Simulation summary

[r2SCAN] Au3Pd4Sn2 (#12), (010) facet, d_slab = 4.1 Å: surface energy = 1.11 J/m2
[LDA] Al8Ir2V (#71), (001) facet, d_slab = 11.1 Å: density of states within about 0.2 eV of the Fermi level = 0.476 states/eV per atom
[r²SCAN+rVV10] tetragonal calcium tungstate, Sc_Ca defect, site fraction 1/8: net spin moment of the cell = 1 μB, largest spin moment on one atom = 0.192 μB
[PBEsol] La2PdNiCu (P21/m), (001) surface, 14.0 Å film: density of states within about 0.2 eV of the Fermi level = 0.680 states/eV per atom